First-principles data

1. AlInAg₂Cu₂Zr₂ [P4̄m2, no. 115]: HSE12s+SOC calculated band gap 0.00 eV
2. GaAlP₂O₈ [C2, no. 5]: r²SCAN+D3(BJ)-ATM mean electronic relative permittivity 2.350, long-wavelength refractive index (mean over directions) 1.533
3. Ti-Ni-Ga compound TiNiGa [I4mm, no. 107]: PBEsol lowest optical phonon at the zone centre (negative if imaginary) 189.9 cm⁻¹, resistivity from phonons at 300 K (in the basal plane) 55.66 μΩ cm, resistivity from phonons at 300 K (along c) 39.87 μΩ cm, electron-phonon coupling constant λ 0.693, electrons' mean free path at 300 K 2.712 nm
4. potassium sodium zinc sulfide (KNaZnS₂) [C2/c, no. 15]: r²SCAN lowest optical phonon at the zone centre (negative if imaginary) 50.79 cm⁻¹, mean electronic relative permittivity 3.679, long-wavelength refractive index (mean over directions) 1.918
5. ScBaSiF [P4/nmm, no. 129], (100) biaxial strain, ε = +1.5%: HSE06 lowest optical phonon at the zone centre (negative if imaginary) 54.55 cm⁻¹
6. Co2HfSi2 [I4/mmm], -2% biaxial strain in the (110) plane: HSE06 volume 12.6 Å³/atom
7. Al₃GaN₂P₂ [Pm, no. 6], +1.5% axial strain in the [001] direction: r²SCAN calculated smallest direct gap 1.140 eV
8. SrCa3Te3S [Amm2]: vdW-DF-cx energy of formation -1.83 eV/atom
9. ZnAs2Te [R3m]: r²SCAN+D3(BJ) energy of formation -0.11 eV/atom
10. MgZnPbSnS4 [P2/m], +2.4% uniaxial strain along [010]: BEEF-vdW energy relative to the unstrained cell 1.846 meV/atom, uniaxial stress, positive in tension 1.137 GPa
11. zinc hafnium oxide (Zn₂HfO₄) [Imma, no. 74]: PBEsol hole mass (harmonic mean over directions) 1.442 m_e, shear modulus (Hill average) 58.35 GPa, Young's modulus (Hill average) 156.1 GPa, Poisson's ratio (Hill average) 0.338, longitudinal speed of sound in a polycrystal 5.597 km/s
12. cadmium mercury sulfide (Cd₃HgS₄) [Amm2, no. 38]: r²SCAN volume 25.5 Å³/atom